| Compound | Symmetry | Theory | Result |
|---|---|---|---|
| SrCoSeO₆ | C2, monoclinic | r2SCAN+U | mean Sr Bader volume 17.4 Å^3; mean Co Bader volume 6.7 Å^3; mean Se Bader volume 6.3 Å^3; mean O Bader volume 13.4 Å^3 |
| Rb₃TeS₂ | P-62m, hexagonal | r2SCAN+rVV10 | mean Rb Bader volume 30.5 Å^3; mean Te Bader volume 52.5 Å^3; mean S Bader volume 37.8 Å^3 |
| Li₂SrPaF₈ | I-4, tetragonal | r2SCAN meta-GGA | mean Li Bader volume 3.1 Å^3; mean Sr Bader volume 15.9 Å^3; mean Pa Bader volume 16.1 Å^3; mean F Bader volume 15.2 Å^3 |
| Cs₃Mg₂Cl₇ | I4/mmm, tetragonal | r2SCAN+rVV10 | mean Cs Bader volume 35.8 Å^3; mean Mg Bader volume 5.6 Å^3; mean Cl Bader volume 31.1 Å^3 |
| ScHf₂P₂ | P4/mbm, tetragonal | r2SCAN meta-GGA | mean Sc Bader volume 11.7 Å^3; mean Hf Bader volume 16.0 Å^3; mean P Bader volume 21.5 Å^3 |
| Ni₂Rh₂Zn | C2/m, monoclinic | r2SCAN meta-GGA | mean Ni Bader volume 11.0 Å^3; mean Rh Bader volume 14.9 Å^3; mean Zn Bader volume 10.5 Å^3 |
| Y3IrS2 | I4/mmm | r2SCAN meta-GGA | mean Y Bader volume 15.1 Å^3; mean Ir Bader volume 33.2 Å^3; mean S Bader volume 27.8 Å^3 |
| Ba₂(O₂)F₂ | C2/m, monoclinic | r2SCAN meta-GGA | mean Ba Bader volume 23.5 Å^3; mean O Bader volume 13.9 Å^3; mean F Bader volume 15.9 Å^3 |
| Er5Ru19P12 | P-62m | r2SCAN meta-GGA | mean Er Bader volume 14.3 Å^3; mean Ru Bader volume 15.4 Å^3; mean P Bader volume 13.6 Å^3 |
| RaCuScS₃ | Cmcm, orthorhombic | r2SCAN meta-GGA | mean Ra Bader volume 28.7 Å^3; mean Cu Bader volume 12.7 Å^3; mean Sc Bader volume 10.3 Å^3; mean S Bader volume 27.2 Å^3 |
| BaMgIn | Pnma, orthorhombic | r2SCAN meta-GGA | mean Ba Bader volume 31.9 Å^3; mean Mg Bader volume 13.9 Å^3; mean In Bader volume 54.6 Å^3 |
| MnNi₅Se | P4/mmm, tetragonal | r2SCAN meta-GGA | mean Mn Bader volume 10.2 Å^3; mean Ni Bader volume 11.8 Å^3; mean Se Bader volume 17.3 Å^3 |
| C₁₃H₁₇BrClNO₂ | P2₁, monoclinic | r2SCAN+rVV10 | mean C Bader volume 8.1 Å^3; mean H Bader volume 6.4 Å^3; mean O Bader volume 13.3 Å^3; mean N Bader volume 22.2 Å^3; mean Br Bader volume 38.7 Å^3; mean Cl Bader volume 29.5 Å^3 |
| Ti₂VAlC | P4/mmm, tetragonal | r2SCAN meta-GGA | mean Ti Bader volume 10.8 Å^3; mean V Bader volume 12.6 Å^3; mean Al Bader volume 22.1 Å^3; mean C Bader volume 13.2 Å^3 |
| Cs₃NdMo₃O₁₂ | Pnma, orthorhombic | r2SCAN meta-GGA | mean Cs Bader volume 36.9 Å^3; mean Nd Bader volume 16.5 Å^3; mean Mo Bader volume 11.1 Å^3; mean O Bader volume 18.4 Å^3 |
| LaCo₂Sb₂ | I4/mmm, tetragonal | r2SCAN meta-GGA | mean La Bader volume 22.8 Å^3; mean Co Bader volume 14.9 Å^3; mean Sb Bader volume 25.1 Å^3 |